At the a collision-limit estimate on PBE0-D3(BJ) level, the gas-phase reaction Sn(hfac)2 → Sn(hfac) + hfac (hfac: hexafluoroacetylacetonato) (remark: not checked against measurements) shows a log10 of the upper limit to the high-pressure-limit rate constant (s⁻¹) at 200 °C of -18.6, a log10 of the upper limit to the high-pressure-limit rate constant (s⁻¹) at 300 °C of -11.7 and a log10 of the upper limit to the high-pressure-limit rate constant (s⁻¹) at 400 °C of -6.8. At the a collision-limit estimate on r2SCAN-D4//PBE0-D3(BJ) level, the gas-phase reaction Pt(Me-amd)2 → Pt(Me-amd) + Me-amd (Me-amd: N,N'-dimethylacetamidinato) (remark: not checked against measurements) shows a log10 of the upper limit to the high-pressure-limit rate constant (s⁻¹) at 200 °C of -27.6, a log10 of the upper limit to the high-pressure-limit rate constant (s⁻¹) at 300 °C of -18.9 and a log10 of the upper limit to the high-pressure-limit rate constant (s⁻¹) at 400 °C of -12.9.